compound & symmetry & case & functional & bulk modulus K [GPa] \\
\hline
ordered AlSb$_{0.5}$As$_{0.5}$ & No. 115 & at the lattice parameters of Ga$_{2}$SbAs & SevenNet-0 (machine-learned potential) & 54 \\
ordered Si$_{0.5}$Sn$_{0.5}$ & No. 225 & - & optB88-vdW & 55 \\